Calculated properties

one-shot HSE06 on r2SCAN+rVV10 orbitals and geometries run on freestanding HfO2 membrane with (-111) faces and 5 cation layers, derived from the monoclinic P21/c polymorph, HCl coverage of 1 per 44 Å² on each side (remark: not checked against measurements) finished: surface energy (mean of both faces, relative to the crystal and free HCl at 0 K) = 0.46 J/m², energy relative to the bulk monoclinic (P21/c) phase and free HCl at 0 K = 125.0 meV per cation, energy change from the bare film (per HCl taken up, negative if favorable) = -1.823 eV
HSE06 on r2SCAN+rVV10 geometries run on isolated slab with 6 metal-atom layers built from bulk ferroelectric Pca21 ZrO2 in the (010) orientation, polar axis ∥ c, 1 O_ads (peroxide)/27 Å² on each face (remark: not checked against measurements) finished: surface energy (mean of both faces, relative to the crystal and free O2 at 0 K) = 1.90 J/m², energy relative to the bulk monoclinic (P21/c) phase and free O2 at 0 K = 592.1 meV per cation, energy of the crystal that it was cut from relative to the bulk monoclinic (P21/c) phase = 62.7 meV per cation, energy change from the bare film (per O added as a peroxide, taking up O2, negative if favorable) = 0.256 eV, magnitude of the difference between its faces' vacuum levels = 0.00 eV, change in ionisation energy from the bare film (from the bulk band edge, mean of both faces) = 0.04 eV
LDA on r2SCAN+rVV10 geometries run on a free-standing (001) film of 6 cation layers cut from tetragonal (P42/nmc) Hf0.5Zr0.5O2, indexed on a 3.6 × 3.6 × 5.2 Å cell, Hf and Zr in alternate planes, 1×2 cell, bare (remark: not checked against measurements; it may have no barrier to the lower form; only metastable) finished: surface energy (mean of both faces) = 1.70 J/m², energy relative to the bulk monoclinic (P21/c) phase = 538.8 meV per cation, magnitude of the difference between its faces' vacuum levels = 0.00 eV